Computed values

zinc-blende WC
functional: DFT-PBEsol
density: 12.81 g/cm³
mean distance to the nearest neighbour: 2.020 Å
lattice constant a: 4.666 Å
shortest distance from W to another atom: 2.020 Å
measured: WC (α, hexagonal, P-6m2): density 15.7 g/cm³ (293 K)

orthorhombic YAlO<sub>3</sub>
functional: DFT-PBEsol
density: 5.373 g/cm³
mean distance to the nearest neighbour: 1.970 Å
lattice constant a: 5.329 Å
lattice constant b: 7.364 Å
lattice constant c: 5.163 Å
shortest distance from Al to another atom: 1.899 Å
measured: density 5.35 g/cm³ (perovskite, from unit-cell volume), a = 3.68 Å (perovskite, cubic or pseudocubic cell, on the paper's own axes)

B<sub>6</sub>N<sub>5</sub>Sb (No. 155)
functional: rVV10
density: 3.013 g/cm³
mean distance to the nearest neighbour: 1.552 Å
lattice constant a: 4.752 Å
lattice constant c: 21.70 Å
mean distance from the Sb site to its 3 nearest neighbours: 1.965 Å

NiB (No. 62)
functional: DFT-r2SCAN
density: 7.283 g/cm³
mean distance to the nearest neighbour: 1.946 Å
lattice constant a: 5.451 Å
lattice constant b: 2.958 Å
lattice constant c: 3.931 Å
mean distance from the Ni site to its 7 nearest neighbours: 2.141 Å
measured: NiB (CrB type, Cmcm): density 7.13 g/cm³

VW<sub>3</sub>S<sub>2</sub>Se<sub>6</sub> (No. 6)
functional: PBE+D3(BJ)
density: 8.331 g/cm³
mean distance to the nearest neighbour: 2.469 Å
lattice constant a: 5.630 Å
lattice constant b: 3.245 Å
lattice constant c: 12.44 Å
β of the conventional cell: 90.02 °

WC-type VN (No. 187)
functional: DFT-PBE
density: 6.254 g/cm³
mean distance to the nearest neighbour: 2.064 Å
lattice constant a: 2.742 Å
lattice constant c: 2.648 Å
mean distance from the V site to its 6 nearest neighbours: 2.064 Å
measured: VN (rocksalt, Fm-3m): density 6.04 g/cm³ (X-ray density)

Y<sub>5</sub>Bi<sub>3</sub> (No. 193)
functional: DFT-PBEsol
density: 7.963 g/cm³
mean distance to the nearest neighbour: 3.101 Å
lattice constant a: 9.047 Å
lattice constant c: 6.304 Å
mean distance from the Bi site to its 11 nearest neighbours: 3.328 Å

1T-VSe2 (P-3m1)
functional: rVV10
density: 5.557 g/cm³
mean distance to the nearest neighbour: 2.520 Å
lattice constant a: 3.415 Å
lattice constant c: 6.179 Å
mean distance from the V site to its 6 nearest neighbours: 2.520 Å
measured: a = 3.353, c = 6.101 Å (CdI2 type)

Y<sub>3</sub>Sc<sub>4</sub>N<sub>7</sub> (No. 12), C2/m ordering, 43% unlike pairs
functional: DFT-r2SCAN
density: 5.027 g/cm³
mean distance to the nearest neighbour: 2.295 Å
lattice constant a: 14.48 Å
lattice constant b: 3.303 Å
lattice constant c: 8.119 Å
β of the conventional cell: 112.1 °

ZrVSiGe (No. 25)
functional: DFT-PBEsol
density: 6.325 g/cm³
mean distance to the nearest neighbour: 2.647 Å
lattice constant a: 3.500 Å
lattice constant b: 3.924 Å
lattice constant c: 4.643 Å
mean distance from the V site to its 12 nearest neighbours: 2.870 Å

Zn<sub>2</sub>GaIn<sub>3</sub>O<sub>8</sub> (No. 166)
functional: DFT-PBEsol
density: 6.566 g/cm³
mean distance to the nearest neighbour: 2.041 Å
lattice constant a: 6.244 Å
lattice constant c: 15.12 Å
mean distance from the In site to its 6 nearest neighbours: 2.168 Å

Zn2SnSe2Te (Imm2)
functional: DFT-PBEsol
density: 6.650 g/cm³
mean distance to the nearest neighbour: 2.731 Å
lattice constant a: 3.977 Å
lattice constant b: 5.646 Å
lattice constant c: 11.90 Å
mean distance from the Zn site to its 6 nearest neighbours: 2.778 Å